First-principles data

SOGGA gives an ultrathin sheet of monoclinic titanium platinum selenide (TiPtSe<sub>4</sub>) (C2/m, No. 12) (3 layers thick) an ionization energy of 5.3 eV. DFT-PBEsol gives the (11-20) surface of CaAgF3 (R3c) (5.9 Å film) an ionization energy of 5.9 eV. DFT (LDA) predicts that cubic Ta<sub>4</sub>SiSe<sub>8</sub>(001) (F-43m, No. 216) (slab thickness = 10.3 Å) has an ionization energy of 4.6 eV. sX-LDA predicts that orthorhombic CdHg<sub>2</sub>Se<sub>2</sub>Te(110) (Cmc2<sub>1</sub>, No. 36) (slab thickness = 19.8 Å) has an ionization energy of 5.9 eV.